Computed values

Calculations on Zn substituting for In in CuInSiTe4 [I-4] (1 in 5) with r2SCAN yield a lattice parameter a of 6.183 angstrom, a lattice parameter c of 11.38 angstrom, a ⟨dNN⟩ (dopant site, 4-fold coordination) of 2.656 angstrom and a relative change in volume per atom of -1.829 %.
With r²SCAN+D3(BJ), we obtain for monoclinic Mo₂S₂SeTe [Pm, #6] a lattice parameter a of 5.675 angstrom, a b lattice parameter of 3.295 angstrom, a lattice parameter c of 6.905 angstrom, a density of 6.238 g/cm³, a nearest-neighbor distance averaged over all atoms of 2.471 angstrom and a β (conventional cell) of 107.5 °.
With r2SCAN, we obtain for the Ti_Ta defect in trigonal barium lanthanum tantalum oxide Ba₃LaTa₂O₉ [P-3m1, #164] (substituted fraction x = 1/6) a lattice parameter a of 5.963 angstrom, a lattice parameter c of 7.536 angstrom, a ⟨dNN⟩ (dopant site, 6-fold coordination) of 2.048 angstrom and a relative change in volume per atom of -0.416 %.
Calculations on a two-dimensional structure of titanium trisulfide with HSE06 yield a lattice parameter a of 3.397 angstrom, a b lattice parameter of 5.006 angstrom and a vertical distance between the top and bottom atoms of 5.624 angstrom.
With PBEsol, we obtain for CrFe2Ni9 [P4/mmm] a lattice parameter a of 3.488 angstrom and a lattice parameter c of 10.48 angstrom.
Calculations on cubic Zn₄SeTe₃ [P-43m, #215] with r2SCAN yield a lattice parameter a of 6.004 angstrom.
Calculations on the W_Nb defect in hexagonal tantalum niobium nitride Ta₅Nb₂N₇ [P-6m2, #187] (W doping level: 16.7%) with r2SCAN yield a lattice parameter a of 2.936 angstrom, a lattice parameter c of 20.16 angstrom, a ⟨dNN⟩ (dopant site, 6-fold coordination) of 2.200 angstrom and a relative change in volume per atom of -0.368 %.
With r²SCAN+D3(BJ), we obtain for the W_Ta defect in rhombohedral tantalum disulfide [R-3m, #166] (substituted fraction x = 1/8) a lattice parameter a of 3.347 angstrom, a lattice parameter c of 36.02 angstrom, a ⟨dNN⟩ (dopant site, 6-fold coordination) of 2.435 angstrom and a relative change in volume per atom of -0.945 %.